formula; space group; theory; ΔEf [eV per atom]
Ba2BiMgS5; Cmc21; r²SCAN+rVV10; -1.5
Rb2Ce2TiSe6; C2/m; r²SCAN+rVV10; -1.7
MgCl2·10H2O; C2/m; r²SCAN+rVV10; -1.2
LaCoNiGe2; I-4m2; r2SCAN; -0.6
Hg3CrSe2F6; P-3m1; r²SCAN+U+rVV10; -1.6
Ta2P3Se8; Pbam; r²SCAN+rVV10; -0.4
Cr5Mn; Cmmm; r2SCAN; 0.0
CrMnCuAu; I-4m2; r2SCAN; -0.1
CsNaAgF6; C2; r2SCAN; -2.0
Zn13In; Fm-3c; r2SCAN; 0.0
K2CoPt2O6; C2/m; r²SCAN+U; -1.2
ordered K1.5Li0.5PdO3; C2/m; r2SCAN; -1.2